Crystal; Symmetry; Functional; Mean atomic volume [Å3/atom]
Sr3CoV2O9; P-3m1, no. 164; PBE+U; 12.0